r2SCAN meta-GGA run on YRuSi (space group P4/nmm) finished: area-weighted mean surface energy from the Wulff construction = 1.32 J/m², largest {hkl} Wulff area fraction = 44 %, flatness of the crystal's equilibrium form = 2.09, Wulff shape elongation = 1, sphericity of the Wulff shape = 0.85, 5 nm particle formation energy = -0.662 eV per atom
r2SCAN meta-GGA run on MgZr3N4 (space group Pm-3m), face: (3 1 1) finished: area-weighted mean surface energy from the Wulff construction = 1.51 J/m², largest {hkl} Wulff area fraction = 100 %, flatness of the crystal's equilibrium form = 1, Wulff shape elongation = 1, sphericity of the Wulff shape = 0.81, 5 nm particle formation energy = -1.649 eV per atom
r²SCAN+rVV10 run on Na6TaSbS8 (space group P-4) finished: area-weighted mean surface energy from the Wulff construction = 0.36 J/m², largest {hkl} Wulff area fraction = 63 %, flatness of the crystal's equilibrium form = 1.08, Wulff shape elongation = 1, sphericity of the Wulff shape = 0.93, 5 nm particle formation energy = -1.071 eV per atom
r2SCAN meta-GGA run on NaHg2AlO4 (space group P2/c) finished: area-weighted mean surface energy from the Wulff construction = 0.51 J/m², largest {hkl} Wulff area fraction = 56 %, flatness of the crystal's equilibrium form = 1.05, Wulff shape elongation = 2, sphericity of the Wulff shape = 0.85, 5 nm particle formation energy = -1.479 eV per atom
r2SCAN meta-GGA run on Sc4Hf4Hg3PbB12 (space group P3m1) finished: area-weighted mean surface energy from the Wulff construction = 0.88 J/m², largest {hkl} Wulff area fraction = 72 %, flatness of the crystal's equilibrium form = 5.42, Wulff shape elongation = 1, sphericity of the Wulff shape = 0.60, 5 nm particle formation energy = -0.664 eV per atom
r2SCAN meta-GGA run on Yb2C (space group P-3m1), face: (0 0 1) finished: area-weighted mean surface energy from the Wulff construction = 0.73 J/m², largest {hkl} Wulff area fraction = 31 %, flatness of the crystal's equilibrium form = 1.69, Wulff shape elongation = 1, 5 nm particle formation energy = 0.035 eV per atom, contribution of {0001} to the surface area of the equilibrium crystal shape (ECS) = 29 %
r2SCAN meta-GGA run on Ta3V10S24 (space group Cm) finished: area-weighted mean surface energy from the Wulff construction = 0.34 J/m², largest {hkl} Wulff area fraction = 32 %, flatness of the crystal's equilibrium form = 2.05, Wulff shape elongation = 1, sphericity of the Wulff shape = 0.84, 5 nm particle formation energy = -1.081 eV per atom
r2SCAN meta-GGA run on SrCaLa2Sb2Te2 (space group I4/mmm), face: (0 0 1) finished: area-weighted mean surface energy from the Wulff construction = 0.44 J/m², largest {hkl} Wulff area fraction = 66 %, flatness of the crystal's equilibrium form = 1.04, Wulff shape elongation = 1, sphericity of the Wulff shape = 0.81, 5 nm particle formation energy = -1.574 eV per atom
r²SCAN+rVV10 run on LiMg3AlTeSe4 (space group R-3m) finished: area-weighted mean surface energy from the Wulff construction = 0.32 J/m², largest {hkl} Wulff area fraction = 69 %, Wulff shape elongation = 1
r²SCAN+rVV10 run on CaHgSn2As2 (space group P-3m1), face: (0 0 1) finished: area-weighted mean surface energy from the Wulff construction = 0.42 J/m², largest {hkl} Wulff area fraction = 31 %, flatness of the crystal's equilibrium form = 1.49, Wulff shape elongation = 1, 5 nm particle formation energy = -0.390 eV per atom
r2SCAN meta-GGA run on rock salt tantalum monocarbide (space group Fm-3m) finished: area-weighted mean surface energy from the Wulff construction = 1.68 J/m², largest {hkl} Wulff area fraction = 100 %, flatness of the crystal's equilibrium form = 1, Wulff shape elongation = 1, 5 nm particle formation energy = -0.507 eV per atom [observed: TaC (phase not stated): mean surface energy = 1.29 J/m² (1373 K)]
r²SCAN+rVV10 run on CsSi9P3 (space group Pmmn) finished: area-weighted mean surface energy from the Wulff construction = 0.68 J/m², largest {hkl} Wulff area fraction = 60 %, flatness of the crystal's equilibrium form = 2.88, Wulff shape elongation = 1.02, sphericity of the Wulff shape = 0.75, 5 nm particle formation energy = -0.043 eV per atom
r²SCAN+rVV10 run on AgAsSe2 (space group P-1) finished: area-weighted mean surface energy from the Wulff construction = 0.30 J/m², largest {hkl} Wulff area fraction = 27 %, flatness of the crystal's equilibrium form = 1.36, Wulff shape elongation = 1.26, sphericity of the Wulff shape = 0.86, 5 nm particle formation energy = -0.045 eV per atom
r²SCAN+D4 run on Bi4AuTe3 (space group R-3m) finished: area-weighted mean surface energy from the Wulff construction = 0.37 J/m², largest {hkl} Wulff area fraction = 40 %, flatness of the crystal's equilibrium form = 1.73, Wulff shape elongation = 1, sphericity of the Wulff shape = 0.87, 5 nm particle formation energy = -0.055 eV per atom
r2SCAN meta-GGA run on monoclinic dysprosium(III) oxide finished: area-weighted mean surface energy from the Wulff construction = 1.13 J/m², largest {hkl} Wulff area fraction = 26 %, flatness of the crystal's equilibrium form = 1.25, Wulff shape elongation = 1.03, sphericity of the Wulff shape = 0.88, 5 nm particle formation energy = -3.753 eV per atom
r2SCAN meta-GGA run on yttrium oxyhydroxide (space group I4/m) finished: area-weighted mean surface energy from the Wulff construction = 0.44 J/m², largest {hkl} Wulff area fraction = 77 %, flatness of the crystal's equilibrium form = 1, Wulff shape elongation = 2.57, sphericity of the Wulff shape = 0.79, 5 nm particle formation energy = -2.715 eV per atom
r²SCAN+rVV10 run on Pt2Cu (space group P-3m1) finished: area-weighted mean surface energy from the Wulff construction = 2.01 J/m², largest {hkl} Wulff area fraction = 34 %, flatness of the crystal's equilibrium form = 1.36, Wulff shape elongation = 1, sphericity of the Wulff shape = 0.90, 5 nm particle formation energy = 0.119 eV per atom
r²SCAN+rVV10 run on Ba3Ge5Si (space group P31m) finished: area-weighted mean surface energy from the Wulff construction = 0.66 J/m², largest {hkl} Wulff area fraction = 32 %, flatness of the crystal's equilibrium form = 1, Wulff shape elongation = 1.4, sphericity of the Wulff shape = 0.94, 5 nm particle formation energy = -0.452 eV per atom
r2SCAN meta-GGA run on potassium hexafluoroantimonate(V) (space group Ia-3) finished: area-weighted mean surface energy from the Wulff construction = 0.15 J/m², flatness of the crystal's equilibrium form = 1, Wulff shape elongation = 1, sphericity of the Wulff shape = 0.90, 5 nm particle formation energy = -2.755 eV per atom
r²SCAN+rVV10 run on LiZn3S3Cl (space group Pmn21) finished: area-weighted mean surface energy from the Wulff construction = 0.51 J/m², largest {hkl} Wulff area fraction = 46 %, flatness of the crystal's equilibrium form = 1.75
r2SCAN meta-GGA run on anti-Ruddlesden–Popper Ca4As2O (space group I4/mmm), face: (0 0 1) finished: area-weighted mean surface energy from the Wulff construction = 0.76 J/m², largest {hkl} Wulff area fraction = 39 %, flatness of the crystal's equilibrium form = 1.14, Wulff shape elongation = 1, sphericity of the Wulff shape = 0.89, 5 nm particle formation energy = -1.810 eV per atom
r2SCAN meta-GGA run on GaHfTe (space group P4/nmm) finished: area-weighted mean surface energy from the Wulff construction = 0.46 J/m², largest {hkl} Wulff area fraction = 62 %, flatness of the crystal's equilibrium form = 3.64, Wulff shape elongation = 1, sphericity of the Wulff shape = 0.70, 5 nm particle formation energy = -0.521 eV per atom
r2SCAN meta-GGA run on CsGdRu4Si2As2 (space group P4/mmm) finished: area-weighted mean surface energy from the Wulff construction = 0.72 J/m², largest {hkl} Wulff area fraction = 68 %, flatness of the crystal's equilibrium form = 4.48, Wulff shape elongation = 1, sphericity of the Wulff shape = 0.66, 5 nm particle formation energy = -0.575 eV per atom
r²SCAN+rVV10 run on Zr6TaIn3C6Bi2 (space group P-3m1) finished: area-weighted mean surface energy from the Wulff construction = 0.60 J/m², largest {hkl} Wulff area fraction = 78 %, flatness of the crystal's equilibrium form = 6.86, Wulff shape elongation = 1